{"formula": "hydroxylated wurtzite-phase ZnO(101̄0) carrying 3.0 terminal and 3.0 bridging OH with 3.0 co-adsorbed H₂O per nm²", "case": "Mo atom (in F6Mo; bonded to 6 F, and to O of the surface) of reacted MoF6 (turned into F6MoO (with O from the slab, on Zn)), coverage 0.75 × 10¹⁴ cm⁻²", "xc": "r²SCAN+rVV10", "remark": "other products may be lower", "minimum bond distance r_min(Mo–F) [Å]": 1.86, "largest bond length d(Mo–F) [Å]": 2.13, "Mo–O bond length to the surface [Å]": 1.68, "height along the surface normal, measured from the adsorbate-free slab's topmost heavy atom [Å]": 1.6}